Computed values

Calculations on the reaction C-H* + RuO4 → C-(RuO4·H)* at a full inhibitor layer of butyl(dimethylamino)dimethylsilane (bound by SiMe2(nBu)(NMe2) + H* → SiC6H15* + C2H7N; 0.7 per nm²) on methylated a-SiO2 slab modeling SiOCH, bearing 2.8 Si-CH3 groups and 1.4 OH groups per nm² (lateral cell area: 1.45 nm²) with r²SCAN+rVV10 (remark: not checked against measurements; one patch of a glass that a learned potential made; the slab may have a lower form) yield a transition-state energy (relative to the separated reactants) of 0.87 eV, an activation barrier (from the adsorbed state) of 1.39 eV, a shift of the transition-state energy by the inhibitor (inhibited less uninhibited surface, each at its best site) of 0.09 eV and a reaction energy (from the separated reactants to the adsorbed products) of -0.81 eV.